{"formula": "trigonal Li3PrBi2", "sg": "P-3m1", "case": "electrons in the conduction band", "xc": "DFT-HSE06", "(S²σ/τ)_max at room temperature [×10¹⁰ W/(m K² s)]": 12, "(S²σ/τ)_max at T = 600 K [×10¹⁰ W/(m K² s)]": 39, "(S²σ/τ)_max at T = 900 K [×10¹⁰ W/(m K² s)]": 71}
{"formula": "orthorhombic CoInGaO4", "sg": "Imma", "case": "temp. 600 K", "xc": "r²SCAN+U", "frequency at 50% cumulative lattice thermal conductivity [1/cm]": 64, "frequency at 90% cumulative lattice thermal conductivity [1/cm]": 158}
{"formula": "ZrCuSiP", "sg": "P4/nmm", "xc": "DFT-r2SCAN", "relative increase in electrical resistivity with temperature at room temperature [% per K]": 0.42, "specific electrical resistance at 77 K [μΩ·cm]": 1.2, "resistivity of a 8 nm nanowire along the most favorable of the three axes at room temperature [μΩ·cm]": 50, "current-weighted electron mean free path at room temperature [nm]": 21, "Drude momentum relaxation time at room temperature [fs]": 29, "electronic part of the thermal conductivity at room temperature derived from the electrical resistivity via the W–F law [W/m·K]": 47}
{"formula": "SrZr4(PO4)6", "sg": "R-3", "case": "holes", "xc": "HSE06 + spin-orbit coupling", "remark": "The holes are so heavy that they may hop rather than move in bands, which the calculation assumes", "Seebeck coefficient S at T = 600 K and doping concentration 1e+18 cm⁻³ [μV/K]": 815, "Seebeck coefficient S at T = 600 K and doping concentration 1e+19 cm⁻³ [μV/K]": 617, "Seebeck coefficient S at T = 600 K and doping concentration 1e+20 cm⁻³ [μV/K]": 418, "Seebeck coefficient S at T = 600 K and doping concentration 1e+21 cm⁻³ [μV/K]": 218}
{"formula": "orthorhombic BaEr2NiO5", "sg": "Immm", "xc": "r²SCAN+U and HSE06", "εs": 20.5}
{"formula": "orthorhombic BiZnInS4", "sg": "Imma", "xc": "DFT-r2SCAN", "frequency of the strongest IR mode [1/cm]": 162, "integrated IR intensity (strongest peak) [km/mol]": 899, "ΣI_IR [km/mol]": 3685, "maximum polar-mode LO frequency ωLO [1/cm]": 329}
{"formula": "tetragonal ZrOTe", "sg": "P4/nmm", "xc": "r²SCAN+rVV10", "rms thermal displacement of Zr atoms parallel to c at 298 K [Å]": 0.090, "u_rms of Zr perpendicular to c at 298 K [Å]": 0.065, "rms thermal displacement of O atoms parallel to c at 298 K [Å]": 0.091, "u_rms of O perpendicular to c at 298 K [Å]": 0.071, "rms thermal displacement of Te atoms parallel to c at 298 K [Å]": 0.088, "u_rms of Te perpendicular to c at 298 K [Å]": 0.089}
{"formula": "tetragonal La2ZrN2Se2", "sg": "I4/mmm", "xc": "DFT-r2SCAN", "remark": "has imaginary modes", "ε∞": 8.97, "optical index n": 3.00, "refractive index anisotropy (Δn)": 0.082, "normal-incidence reflectance below the band gap": 0.249, "electronic polarizability volume [Å³ per formula unit]": 24.7, "maximum polar-mode LO frequency ωLO [1/cm]": 615}
{"formula": "Y3AgSiS7", "sg": "P63", "case": "at 300 K", "xc": "DFT-r2SCAN", "phonon frequency below which 50% of the heat is carried for a grain size of 100 nm [1/cm]": 51, "phonon frequency below which 90% of the heat is carried for a grain size of 100 nm [1/cm]": 113}
{"formula": "anti-CdI2-type Ti2O", "case": "temp. 600 K", "xc": "DFT-r2SCAN", "remark": "metallic, and in good metals electrons carry most of the heat; by r2SCAN, their part is 38 W/(m K) at 300 K; the lattice part leaves out scattering by electrons, so may be too high", "κ_lat (a axis) [W/m·K]": 24, "lattice thermal conductivity κl in the b direction [W/m·K]": 24, "lattice part of the thermal conductivity along c [W/m·K]": 13}
{"formula": "orthorhombic Ag3NbSe2S2", "sg": "Cmm2", "xc": "r²SCAN+rVV10", "one-dimensional r.m.s. amplitude of vibration of silver atoms at 0 K [Å]": 0.053, "one-dimensional r.m.s. amplitude of vibration of niobium atoms at 0 K [Å]": 0.037, "one-dimensional r.m.s. amplitude of vibration of selenium atoms at 0 K [Å]": 0.047, "one-dimensional r.m.s. amplitude of vibration of sulfur atoms at 0 K [Å]": 0.055}
{"formula": "orthorhombic La3MnO6", "sg": "Cmc21", "xc": "r²SCAN+U and HSE06", "εs": 23.1}
{"formula": "orthorhombic PbPdO2", "sg": "Imma", "xc": "r²SCAN + spin-orbit coupling", "remark": "The undoped crystal's own electrons and holes change the coefficient by 10 μV/K or more up to 10¹⁹ per cm³ at 300 K, up to 10²⁰ at 600 K and up to 10²⁰ at 900 K, and the second set's often at heavier doping and lower temperature too. Those values hang on the overlap, and on giving electrons and holes the same relaxation time. r2SCAN can close a real gap. HSE06 gives these bands a gap of 0.94 eV", "intrinsic thermopower at room temperature with a scattering rate proportional to the density of states [μV/K]": 90, "intrinsic thermopower at 600 K with a scattering rate proportional to the density of states [μV/K]": 90, "intrinsic thermopower at 900 K with a scattering rate proportional to the density of states [μV/K]": 84}
{"formula": "monoclinic MgH4C4O6", "sg": "C2/c", "case": "electrons in the conduction band", "xc": "r²SCAN + spin-orbit coupling", "Seebeck coefficient S at T = 600 K and doping concentration 1e+18 cm⁻³ [μV/K]": -766, "Seebeck coefficient S at T = 600 K and doping concentration 1e+19 cm⁻³ [μV/K]": -567, "Seebeck coefficient S at T = 600 K and doping concentration 1e+20 cm⁻³ [μV/K]": -369, "Seebeck coefficient S at T = 600 K and doping concentration 1e+21 cm⁻³ [μV/K]": -168}
{"formula": "orthorhombic CsSCN", "sg": "Pnma", "xc": "r²SCAN+rVV10", "one-dimensional r.m.s. amplitude of vibration of cesium atoms at 0 K [Å]": 0.053, "one-dimensional r.m.s. amplitude of vibration of carbon atoms at 0 K [Å]": 0.072, "one-dimensional r.m.s. amplitude of vibration of nitrogen atoms at 0 K [Å]": 0.084, "one-dimensional r.m.s. amplitude of vibration of sulfur atoms at 0 K [Å]": 0.075}
{"formula": "kalininite (ZnCr2S4)", "xc": "DFT-r2SCAN", "average second-order on-site IFC of Zn atoms [N/m]": 103, "average second-order on-site IFC of Cr atoms [N/m]": 204, "average second-order on-site IFC of S atoms [N/m]": 159}